Calculated properties

ωB97M-V//ωB97X-D3(BJ) gives gaseous GeH3(hmds) (name: (bis(trimethylsilyl)amino)germane) a N 2p share of the orbital emptied by vertical ionization of 63 %, a C 2p share of the orbital emptied by vertical ionization of 22 %, a H 1s share of the orbital emptied by vertical ionization of 9 % and a root-mean-square radius of the orbital emptied by vertical ionization of 2.0 Å.